Calculations on CoPt4Be intermetallic (space group #123) with r2SCAN yield a mean imaginary dielectric constant ε₂ due to interband transitions at wavelengths of 800 to 2500 nm of 47.
Calculations on the hafnium gold silicide HfAuSi (space group #62) with r2SCAN yield a mean imaginary dielectric constant ε₂ due to interband transitions at wavelengths of 800 to 2500 nm of 26.
With r2SCAN, we obtain for Ag6AuGe (space group Amm2) a mean imaginary dielectric constant ε₂ due to interband transitions at wavelengths of 800 to 2500 nm of 63.
With r2SCAN, we obtain for the holmium titanium silicide HoTiSi (space group #129) a mean imaginary dielectric constant ε₂ due to interband transitions at wavelengths of 800 to 2500 nm of 20.
With r2SCAN, we obtain for ScCu3Zn2 intermetallic (space group #194) a mean imaginary dielectric constant ε₂ due to interband transitions at wavelengths of 800 to 2500 nm of 41.
Calculations on the indium tin telluride InSnTe3 (space group #12) with r²SCAN+rVV10 yield a mean imaginary dielectric constant ε₂ due to interband transitions at wavelengths of 800 to 2500 nm of 12.
Calculations on LaNi2SbP (space group #129) with r2SCAN yield a mean imaginary dielectric constant ε₂ due to interband transitions at wavelengths of 800 to 2500 nm of 31.
Calculations on the scandium tantalum ruthenium boride ScTa2Ru5B2 (space group #65) with r2SCAN yield a mean imaginary dielectric constant ε₂ due to interband transitions at wavelengths of 800 to 2500 nm of 14.
Calculations on the yttrium palladium silicide Y5Pd4Si6 (space group #71) with r2SCAN yield a mean imaginary dielectric constant ε₂ due to interband transitions at wavelengths of 800 to 2500 nm of 23.
Calculations on the chromium uranium sulfide CrUS3 (space group #62) with r2SCAN yield a mean imaginary dielectric constant ε₂ due to interband transitions at wavelengths of 800 to 2500 nm of 7.0.
Calculations on Sc2RuIn (space group P4/mmm) with r2SCAN yield a mean imaginary dielectric constant ε₂ due to interband transitions at wavelengths of 800 to 2500 nm of 23.
Calculations on LaPdGa3 intermetallic (space group #119) with r2SCAN yield a mean imaginary dielectric constant ε₂ due to interband transitions at wavelengths of 800 to 2500 nm of 29.
With r2SCAN, we obtain for the lanthanum nickel rhodium silicide La2NiRh2Si3 (space group #38) a mean imaginary dielectric constant ε₂ due to interband transitions at wavelengths of 800 to 2500 nm of 33.
With r2SCAN, we obtain for Ca3Pt8Au intermetallic (space group #160) a mean imaginary dielectric constant ε₂ due to interband transitions at wavelengths of 800 to 2500 nm of 42.
With r2SCAN, we obtain for the calcium rhodium antimonide CaRhSb (space group #62) a mean imaginary dielectric constant ε₂ due to interband transitions at wavelengths of 800 to 2500 nm of 27.
Calculations on Mg2Pd3Bi2 (space group R3m) with r2SCAN yield a mean imaginary dielectric constant ε₂ due to interband transitions at wavelengths of 800 to 2500 nm of 18.